DFT results

Within r²SCAN-D4//ωB97X-D3(BJ), the gas-phase dissociative electron attachment e⁻ + InMe2(NMe3) → InMe(NMe3) + CH3⁻ (remark: not checked against measurements) is found to have a thermochemical threshold energy at 0 K of 1.37 eV.
the gas-phase dissociative ionization e⁻ + SnCl2(OH2) → SnCl2⁺ + H2O + 2 e⁻ was studied in B2GP-PLYP-D3(BJ)//ωB97X-D3(BJ) (remark: not checked against measurements), where its thermochemical threshold energy at 0 K equals 10.59 eV.
Within PBE0-D3(BJ)//ωB97X-D3(BJ), dissociative electron attachment to gas-phase CrOBr3 yielding O⁻ and CrBr3 (remark: not checked against measurements) is found to have a thermochemical threshold energy at 0 K of 2.37 eV.
the gas-phase dissociative ionization e⁻ + SnMe(NMe2) → SnMe⁺ + NMe2 + 2 e⁻ was studied in CCSD(T)//ωB97X-D3(BJ) (remark: not checked against measurements), where its thermochemical threshold energy at 0 K equals 9.60 eV.
Within PBE0-D3(BJ)//ωB97X-D3(BJ), the capture of a free electron by vapor-phase HfCl(OH) with dissociation to HfCl⁻ + OH (remark: not checked against measurements; the spin-orbit correction may lower a closed shell slightly too much) is found to have a thermochemical threshold energy at 0 K of 5.09 eV.
Within B2GP-PLYP-D3(BJ)//ωB97X-D3(BJ), dissociative electron attachment to gas-phase AlHF2 yielding H⁻ and AlF2 (remark: not checked against measurements) is found to have a thermochemical threshold energy at 0 K of 3.05 eV.
Within r²SCAN-D4//ωB97X-D3(BJ), Sc–F bond cleavage on electron attachment to gas-phase ScF giving F⁻ and neutral Sc (remark: not checked against measurements) is found to have a thermochemical threshold energy at 0 K of 3.25 eV.
the gas-phase dissociative ionization e⁻ + BH2(OMe) → BH2 + OCH3⁺ (rearranged) + 2 e⁻ was studied in r²SCAN-D4//ωB97X-D3(BJ) (remark: not checked against measurements), where its thermochemical threshold energy at 0 K equals 13.11 eV.
the gas-phase dissociative electron attachment e⁻ + AsH(iPr) → AsH + iPr⁻ was studied in r²SCAN-D4//ωB97X-D3(BJ) (remark: not checked against measurements), where its thermochemical threshold energy at 0 K equals 2.54 eV.
Within ωB97M-V//ωB97X-D3(BJ), the reaction InCl2(OH)(g) + e⁻ → InCl2(g) + OH⁺(g) + 2e⁻ (remark: not checked against measurements) is found to have a thermochemical threshold energy at 0 K of 16.45 eV.
the gas-phase dissociative electron attachment e⁻ + MgCl(NCO) → Mg(NCO)⁻ + Cl was studied in PBE0-D3(BJ)//ωB97X-D3(BJ) (remark: not checked against measurements), where its thermochemical threshold energy at 0 K equals 3.05 eV.
Within ωB97M-V//ωB97X-D3(BJ), dissociative ionization of gaseous GeF4(OH2) into GeF3(OH2) + F⁺ + 2 e⁻ by electron impact (remark: not checked against measurements) is found to have a thermochemical threshold energy at 0 K of 22.57 eV.
Within PBE0-D3(BJ)//ωB97X-D3(BJ), the reaction Al(SiH3)Cl2(g) + e⁻ → AlCl2(g) + SiH3⁺(g) + 2e⁻ (remark: not checked against measurements) is found to have a thermochemical threshold energy at 0 K of 11.14 eV.
the gas-phase ion-pair formation e⁻ + ZrMeCl2 → ZrMeCl⁺ + Cl⁻ + e⁻ was studied in CCSD(T)//ωB97X-D3(BJ) (remark: not checked against measurements), where its thermochemical threshold energy at 0 K equals 8.57 eV.
the gas-phase dissociative electron attachment e⁻ + PH3 → PH2 + H⁻ was studied in PBE0-D3(BJ)//ωB97X-D3(BJ) (remark: not checked against measurements), where its thermochemical threshold energy at 0 K equals 2.78 eV.
Within CCSD(T)//ωB97X-D3(BJ), IrO2⁻ formation by electron attachment to gas-phase IrO2Br with loss of a neutral bromine atom (remark: not checked against measurements; some of this molecule's thresholds have a large triples correction) is found to have a thermochemical threshold energy at 0 K of -0.61 eV.
Within PBE0-D3(BJ)//ωB97X-D3(BJ), the reaction BCl2(AsH3)(g) + e⁻ → BCl2(g) + AsH3⁺(g) + 2e⁻ (remark: not checked against measurements) is found to have a thermochemical threshold energy at 0 K of 10.26 eV.
the gas-phase ion-pair formation e⁻ + SiH3(SMe) → SiH2(SMe)⁺ + H⁻ + e⁻ was studied in CCSD(T)//ωB97X-D3(BJ) (remark: not checked against measurements), where its thermochemical threshold energy at 0 K equals 10.03 eV.
Within B2GP-PLYP-D3(BJ)//ωB97X-D3(BJ), the gas-phase ion-pair formation e⁻ + InMe2(SiMe3) → InMe(SiMe3)⁺ + CH3⁻ + e⁻ (remark: not checked against measurements) is found to have a thermochemical threshold energy at 0 K of 7.93 eV.
Within r²SCAN-D4//ωB97X-D3(BJ), the gas-phase dissociative electron attachment e⁻ + SiCpMe2 → SiMe2 + Cp⁻ (remark: not checked against measurements) is found to have a thermochemical threshold energy at 0 K of 0.48 eV.
the gas-phase dissociative electron attachment e⁻ + PhPO3H2 → C6H6O3P (SMILES [O]P(=O)(O)c1ccccc1) + H⁻ (parent molecule: phenylphosphonic acid) was studied in B2GP-PLYP-D3(BJ)//ωB97X-D3(BJ) (remark: not checked against measurements), where its thermochemical threshold energy at 0 K equals 4.28 eV.
Within B2GP-PLYP-D3(BJ)//ωB97X-D3(BJ), the reaction PtCl2(CO)2(g) + e⁻ → PtCl2(CO)(g) + CO⁺(g) + 2e⁻ (remark: not checked against measurements) is found to have a thermochemical threshold energy at 0 K of 15.93 eV.
Within CCSD(T)//ωB97X-D3(BJ), the reaction CH3CF3(g) + e⁻ → CF3(g) + CH3⁺(g) + 2e⁻ (parent molecule: 1,1,1-trifluoroethane) is found to have a thermochemical threshold energy at 0 K of 14.18 eV.
Within r²SCAN-D4//ωB97X-D3(BJ), the gas-phase dissociative electron attachment e⁻ + CF3CF=CH2 → CF3 + CH2=CF⁻ (parent molecule: 2,3,3,3-tetrafluoropropene) (remark: not checked against measurements) is found to have a thermochemical threshold energy at 0 K of 2.95 eV.
Within B2GP-PLYP-D3(BJ)//ωB97X-D3(BJ), the gas-phase electron-impact dissociative ionization e + Pd(O2CH)2 → Pd(O2CH)⁺ + O2CH + 2e (remark: not checked against measurements; spin-contaminated) is found to have a thermochemical threshold energy at 0 K of 12.66 eV.
I⁻ formation from gaseous CF2BrI by electron-induced ion-pair dissociation, leaving CF2Br⁺ was studied in CCSD(T)//ωB97X-D3(BJ) (remark: not checked against measurements), where its thermochemical threshold energy at 0 K equals 7.46 eV.
the gas-phase dissociative electron attachment e⁻ + InEt3 → InEt2 + C2H5⁻ was studied in B2GP-PLYP-D3(BJ)//ωB97X-D3(BJ) (remark: not checked against measurements), where its thermochemical threshold energy at 0 K equals 2.73 eV.
Within CCSD(T)//ωB97X-D3(BJ), the ZrCl2(NH2)⁺ + NH2⁻ channel in the electron-impact ion-pair dissociation of gas-phase ZrCl2(NH2)2 (remark: not checked against measurements) is found to have a thermochemical threshold energy at 0 K of 10.69 eV.
Within B2GP-PLYP-D3(BJ)//ωB97X-D3(BJ), the gas-phase dissociative electron attachment e⁻ + MoO2Cl(OEt) → MoO2Cl⁻ + OEt (remark: not checked against measurements; a ground state's spin is unsure; a structure keeps a stray imaginary mode) is found to have a thermochemical threshold energy at 0 K of 2.11 eV.
Within B2GP-PLYP-D3(BJ)//ωB97X-D3(BJ), the gas-phase dissociative ionization e⁻ + ZnCl2(thf) → ZnCl2⁺ + THF + 2 e⁻ (thf: tetrahydrofuran) (remark: not checked against measurements) is found to have a thermochemical threshold energy at 0 K of 12.54 eV.
Within PBE0-D3(BJ)//ωB97X-D3(BJ), the gas-phase dissociative ionization e⁻ + Ir(allyl)(CO) → Ir(allyl)⁺ + CO + 2 e⁻ (remark: not checked against measurements) is found to have a thermochemical threshold energy at 0 K of 9.71 eV.
Within CCSD(T)//ωB97X-D3(BJ), e + PdI2 → I + PdI+ + 2e (dissociative ionization, gas phase) (remark: not checked against measurements; includes a large, rough spin-orbit shift; a ground state's spin is unsure) is found to have a thermochemical threshold energy at 0 K of 10.39 eV.